Computed values

Within r²SCAN+rVV10, triclinic C₂ONBr [P1̄] is found to have a density of 2.43 g/cm³, an energy above competing phases of 487 meV/atom and a cohesive energy of 4.85 eV/atom.
cubic V₂BO₄ [F4̄3m] was studied in GGA-PBE, where its energy of formation equals -2.17 eV/atom.
orthorhombic SiH₃Br (silyl bromide) [Cmc2₁] was studied in r²SCAN+D4, where its net moment equals 0.00 μB/atom.
Within HSEsol, tetragonal copper cadmium indium selenide CuCd₂InSe₄ [I4̄2m] is found to have an energy of formation of -0.65 eV/atom.
Within HSE06 hybrid DFT, hexagonal indium aluminum phosphide InAl₃P₄ [P6₃mc] is found to have a theoretical least direct gap of 2.32 eV and a density of 3.06 g/cm³.
Within GGA-PBE, Hf3Ge2B4 [P-3m1] is found to have a volume of 13.0 Å³/atom.
cubic PdO (palladium monoxide) [Fm3̄m] was studied in r2SCAN meta-GGA, where its density equals 8.87 g/cm³, its energy above competing phases equals 420 meV/atom and its cohesive energy equals 3.64 eV/atom. When PdO (P42/mmc) is measured, the cohesive energy is 741 kJ/mol (heats of formation). When PdO (tetragonal, P42/mmc) is measured, the density is 8.3 g/cm³ (298 K).
Within r2SCAN meta-GGA, BaBiO3 [Imma] is found to have a density of 7.90 g/cm³, a cohesive energy of 4.55 eV/atom and a states at Fermi level of 0.175 per eV per atom. As measured, BaBiO3 (orthorhombic) has a density of 7.88 g/cm³.